Formula; Case; Theory; Remark; Result
single gas-phase pair of neutral P and Lu atoms; lowest electronic state found, classical scattering, repulsive part of the potential, vs. center-of-mass energy; scalar-relativistic ωB97M-V; not checked against measurements; "MTCS at 100 eV 3.95 Å²; MTCS at 300 eV 2.43 Å²; MTCS at 1000 eV 1.26 Å²; MTCS at 3000 eV 0.645 Å²"
an isolated pair of neutral Mn atoms; lowest electronic state found, classical scattering by the repulsive part of the potential, by centre-of-mass energy; scalar-relativistic r²SCAN; not checked against measurements; "MTCS at 100 eV 2.81 Å²; MTCS at 300 eV 1.78 Å²; MTCS at 1000 eV 0.994 Å²; MTCS at 3000 eV 0.520 Å²"
single gas-phase pair of neutral Cd and Sb atoms; lowest electronic state found, classical scattering, repulsive part of the potential, vs. center-of-mass energy; scalar-relativistic Hartree-Fock; not checked against measurements; "MTCS at 100 eV 5.51 Å²; MTCS at 300 eV 3.61 Å²; MTCS at 1000 eV 2.03 Å²; MTCS at 3000 eV 1.10 Å²"
single gas-phase pair of neutral Se and La atoms; lowest electronic state found, classical scattering, repulsive part of the potential, vs. center-of-mass energy; scalar-relativistic ωB97M-V; not checked against measurements; "MTCS at 100 eV 5.38 Å²; MTCS at 300 eV 3.31 Å²; MTCS at 1000 eV 1.79 Å²; MTCS at 3000 eV 0.942 Å²"
single gas-phase pair of neutral Br and Mo atoms; lowest electronic state found, classical scattering, repulsive part of the potential, vs. center-of-mass energy; scalar-relativistic ωB97M-V; not checked against measurements; "MTCS at 100 eV 4.73 Å²; MTCS at 300 eV 2.96 Å²; MTCS at 1000 eV 1.57 Å²; MTCS at 3000 eV 0.829 Å²"
single gas-phase pair of neutral Li and F atoms; lowest electronic state found, classical scattering, repulsive part of the potential, vs. center-of-mass energy; scalar-relativistic PBE0; not checked against measurements; "MTCS at 100 eV 0.959 Å²; MTCS at 300 eV 0.392 Å²; MTCS at 1000 eV 0.135 Å²; MTCS at 3000 eV 0.0403 Å²"
an isolated pair of neutral Pd and Pb atoms; lowest electronic state found, classical scattering by the repulsive part of the potential, by centre-of-mass energy; scalar-relativistic PBE0; not checked against measurements; "MTCS at 100 eV 5.75 Å²; MTCS at 300 eV 3.79 Å²; MTCS at 1000 eV 2.18 Å²; MTCS at 3000 eV 1.22 Å²"
single gas-phase pair of neutral Ge and Cd atoms; lowest electronic state found, classical scattering, repulsive part of the potential, vs. center-of-mass energy; scalar-relativistic LDA; not checked against measurements; "MTCS at 100 eV 4.45 Å²; MTCS at 300 eV 2.89 Å²; MTCS at 1000 eV 1.58 Å²; MTCS at 3000 eV 0.833 Å²"
single gas-phase pair of neutral Rb and Os atoms; lowest electronic state found, classical scattering, repulsive part of the potential, vs. center-of-mass energy; scalar-relativistic PBE0; not checked against measurements; "MTCS at 100 eV 4.98 Å²; MTCS at 300 eV 3.26 Å²; MTCS at 1000 eV 1.86 Å²; MTCS at 3000 eV 1.03 Å²"
single gas-phase pair of neutral N and Rb atoms; lowest electronic state found, classical scattering, repulsive part of the potential, vs. center-of-mass energy; scalar-relativistic PBE0; not checked against measurements; "MTCS at 100 eV 2.57 Å²; MTCS at 300 eV 1.52 Å²; MTCS at 1000 eV 0.702 Å²; MTCS at 3000 eV 0.307 Å²"
an isolated pair of neutral Ca and Re atoms; lowest electronic state found, classical scattering by the repulsive part of the potential, by centre-of-mass energy; scalar-relativistic r²SCAN; not checked against measurements; "MTCS at 100 eV 4.14 Å²; MTCS at 300 eV 2.63 Å²; MTCS at 1000 eV 1.47 Å²; MTCS at 3000 eV 0.771 Å²"
an isolated pair of neutral Si and In atoms; lowest electronic state found, classical scattering by the repulsive part of the potential, by centre-of-mass energy; scalar-relativistic PBE0; not checked against measurements; "MTCS at 100 eV 3.83 Å²; MTCS at 300 eV 2.34 Å²; MTCS at 1000 eV 1.21 Å²; MTCS at 3000 eV 0.575 Å²"
an isolated pair of neutral Se and Xe atoms; lowest electronic state found, classical scattering by the repulsive part of the potential, by centre-of-mass energy; scalar-relativistic Hartree-Fock; not checked against measurements; "MTCS at 100 eV 5.43 Å²; MTCS at 300 eV 3.31 Å²; MTCS at 1000 eV 1.80 Å²; MTCS at 3000 eV 0.935 Å²"
an isolated pair of neutral As and Sb atoms; lowest electronic state found, classical scattering by the repulsive part of the potential, by centre-of-mass energy; scalar-relativistic r²SCAN; not checked against measurements; "MTCS at 100 eV 4.75 Å²; MTCS at 300 eV 3.02 Å²; MTCS at 1000 eV 1.70 Å²; MTCS at 3000 eV 0.885 Å²"
an isolated pair of neutral Si and Sc atoms; lowest electronic state found, classical scattering by the repulsive part of the potential, by centre-of-mass energy; scalar-relativistic CCSD(T); not checked against measurements; "MTCS at 100 eV 3.26 Å²; MTCS at 300 eV 1.85 Å²; MTCS at 1000 eV 0.800 Å²; MTCS at 3000 eV 0.352 Å²"
single gas-phase pair of neutral Ru and I atoms; lowest electronic state found, classical scattering, repulsive part of the potential, vs. center-of-mass energy; scalar-relativistic CCSD(T); not checked against measurements; "MTCS at 100 eV 5.45 Å²; MTCS at 300 eV 3.54 Å²; MTCS at 1000 eV 1.97 Å²; MTCS at 3000 eV 1.07 Å²"
an isolated pair of neutral Mn and Ru atoms; lowest electronic state found, classical scattering by the repulsive part of the potential, by centre-of-mass energy; scalar-relativistic ωB97M-V; not checked against measurements; "MTCS at 100 eV 3.59 Å²; MTCS at 300 eV 2.35 Å²; MTCS at 1000 eV 1.36 Å²; MTCS at 3000 eV 0.719 Å²"
single gas-phase pair of neutral Xe and Re atoms; lowest electronic state found, classical scattering, repulsive part of the potential, vs. center-of-mass energy; scalar-relativistic MP2; not checked against measurements; "MTCS at 100 eV 5.96 Å²; MTCS at 300 eV 3.85 Å²; MTCS at 1000 eV 2.19 Å²; MTCS at 3000 eV 1.23 Å²"
an isolated pair of neutral B atoms; lowest electronic state found, classical scattering by the repulsive part of the potential, by centre-of-mass energy; scalar-relativistic r²SCAN; not checked against measurements; "MTCS at 100 eV 0.964 Å²; MTCS at 300 eV 0.403 Å²; MTCS at 1000 eV 0.136 Å²; MTCS at 3000 eV 0.0384 Å²"
single gas-phase pair of neutral B and I atoms; lowest electronic state found, classical scattering, repulsive part of the potential, vs. center-of-mass energy; scalar-relativistic PBE0; not checked against measurements; "MTCS at 100 eV 2.95 Å²; MTCS at 300 eV 1.59 Å²; MTCS at 1000 eV 0.724 Å²; MTCS at 3000 eV 0.302 Å²"
single gas-phase pair of neutral Ti and Br atoms; lowest electronic state found, classical scattering, repulsive part of the potential, vs. center-of-mass energy; scalar-relativistic MP2; not checked against measurements; "MTCS at 100 eV 4.03 Å²; MTCS at 300 eV 2.42 Å²; MTCS at 1000 eV 1.21 Å²"
an isolated pair of neutral N and Cu atoms; lowest electronic state found, classical scattering by the repulsive part of the potential, by centre-of-mass energy; scalar-relativistic LDA; not checked against measurements; "MTCS at 100 eV 1.99 Å²; MTCS at 300 eV 1.14 Å²; MTCS at 1000 eV 0.565 Å²; MTCS at 3000 eV 0.242 Å²"
isolated neutral V–V atom pair; lowest electronic state found, classical scattering, repulsive part of the potential, vs. center-of-mass energy; scalar-relativistic MP2; "not checked against measurements; far from CCSD(T), as second order isn't enough"; "MTCS at 100 eV 2.76 Å²; MTCS at 300 eV 1.77 Å²; MTCS at 1000 eV 0.980 Å²; MTCS at 3000 eV 0.479 Å²"
single gas-phase pair of neutral Ba and Hf atoms; lowest electronic state found, classical scattering, repulsive part of the potential, vs. center-of-mass energy; scalar-relativistic LDA; not checked against measurements; "MTCS at 100 eV 5.76 Å²; MTCS at 300 eV 3.70 Å²; MTCS at 1000 eV 2.11 Å²; MTCS at 3000 eV 1.19 Å²"
single gas-phase pair of neutral Zr and Pt atoms; lowest electronic state found, classical scattering, repulsive part of the potential, vs. center-of-mass energy; scalar-relativistic PBE0; not checked against measurements; "MTCS at 100 eV 4.91 Å²; MTCS at 300 eV 3.31 Å²; MTCS at 1000 eV 1.96 Å²; MTCS at 3000 eV 1.09 Å²"
isolated neutral Sc–Sc atom pair; lowest electronic state found, classical scattering, repulsive part of the potential, vs. center-of-mass energy; scalar-relativistic r²SCAN; not checked against measurements; "MTCS at 100 eV 3.33 Å²; MTCS at 300 eV 1.92 Å²; MTCS at 1000 eV 0.964 Å²; MTCS at 3000 eV 0.444 Å²"
single gas-phase pair of neutral Fe and Ru atoms; lowest electronic state found, classical scattering, repulsive part of the potential, vs. center-of-mass energy; scalar-relativistic LDA; not checked against measurements; "MTCS at 100 eV 3.55 Å²; MTCS at 300 eV 2.34 Å²; MTCS at 1000 eV 1.36 Å²; MTCS at 3000 eV 0.728 Å²"
single gas-phase pair of neutral Cu and Hf atoms; lowest electronic state found, classical scattering, repulsive part of the potential, vs. center-of-mass energy; scalar-relativistic PBE0; not checked against measurements; "MTCS at 100 eV 4.10 Å²; MTCS at 300 eV 2.67 Å²; MTCS at 1000 eV 1.56 Å²; MTCS at 3000 eV 0.881 Å²"
single gas-phase pair of neutral Ti and Co atoms; lowest electronic state found, classical scattering, repulsive part of the potential, vs. center-of-mass energy; scalar-relativistic PBE0; not checked against measurements; "MTCS at 100 eV 2.85 Å²; MTCS at 300 eV 1.79 Å²; MTCS at 1000 eV 0.993 Å²; MTCS at 3000 eV 0.508 Å²"
single gas-phase pair of neutral He and Br atoms; lowest electronic state found, classical scattering, repulsive part of the potential, vs. center-of-mass energy; scalar-relativistic Hartree-Fock; not checked against measurements; "MTCS at 100 eV 1.47 Å²; MTCS at 300 eV 0.717 Å²; MTCS at 1000 eV 0.263 Å²; MTCS at 3000 eV 0.0938 Å²"
single gas-phase pair of neutral He and Ba atoms; lowest electronic state found, classical scattering, repulsive part of the potential, vs. center-of-mass energy; scalar-relativistic Hartree-Fock; not checked against measurements; "MTCS at 100 eV 2.08 Å²; MTCS at 300 eV 1.02 Å²; MTCS at 1000 eV 0.396 Å²; MTCS at 3000 eV 0.148 Å²"
single gas-phase pair of neutral S and Pt atoms; lowest electronic state found, classical scattering, repulsive part of the potential, vs. center-of-mass energy; scalar-relativistic r²SCAN; not checked against measurements; "MTCS at 100 eV 3.96 Å²; MTCS at 300 eV 2.56 Å²; MTCS at 1000 eV 1.39 Å²; MTCS at 3000 eV 0.712 Å²"